{"formula": "the gas-phase reaction Co(acac)3 + H2 → CoH(acac)2 + Hacac", "case": "acac: acetylacetonato", "xc": "ωB97M(2)//PBE0-D3(BJ)", "remark": "not checked against measurements; oxidative addition wasn't searched", "activation enthalpy at 298 K (one step, from separated reactants) [kJ/mol]": 185.4}
{"formula": "bare Co(0001) surface", "case": "surface Co atom (bonded to 9 Co, and to Cl of the adsorbate; level with the adsorbate-free surface's top heavy atom; one of 2 alike) beside reacted ClF3 (split into Cl (on Co) and 3 × F (on Co)), surface coverage 1.19 nm⁻²", "xc": "r²SCAN ΔSCF on r²SCAN+rVV10 geometries", "remark": "its lab check passed, but had no case like this; other products may be lower; about the mean of a spin-split line", "core-level Co 2p3/2 binding-energy shift (relative to the substrate's own line) [eV]": -0.20, "initial-state part of the Co 2p3/2 shift (relative to the substrate's own line) [eV]": -0.22, "final-state (screening) part of the Co 2p3/2 shift (relative to the substrate's own line) [eV]": 0.02}